Calculations on La2Ni2Ga3Al in Amm2 (+1.5% biaxial strain in the (010) plane) with GGA-PBEsol yield a mean density of states in a window of roughly ±0.2 eV centred on E_F of 0.719 states/eV per atom, an elastic strain energy of 4.765 meV/atom and an average of the two in-plane principal stresses (tension taken as positive) of 2.744 GPa. With GGA-PBE, we obtain for Y2O2Se in I4/mmm (at a pressure of 1.5 GPa) a calculated band gap E_g of 2.23 eV. Calculations on CuInP2Se6 in P-31c (biaxially strained by +1.5% in the (0001) plane) with PBE+D3(BJ) yield an ε_zz (z normal to the (0001) plane) of -0.947 %. Calculations on HgZnGaSb2 in P2/m (at a pressure of 4 GPa) with GGA-PBE yield an average volume per atom of 24.3 Å³ per atom. Calculations on Mg2CdSn5Se8 in Pm ((001) biaxial strain, ε_∥ = +2.4%, ε_⊥ = 0) with rev-vdW-DF2 yield an elastic strain energy of 4.750 meV/atom and an average of the two in-plane principal stresses (tension taken as positive) of 1.137 GPa. Calculations on Ge2Sb2Te5 in Cm (biaxially strained by +3% in the (001) plane) with rev-vdW-DF2 yield an average volume per atom of 33.7 Å³ per atom. With PET-OMat-S (machine-learned potential), we obtain for NiFe in P4mm (Cmm2 starting geometry) a ΔE relative to P4mm of 0.00 meV/atom. Calculations on smithsonite (ZnCO3) with WC yield an electron effective mass of 0.70 m0.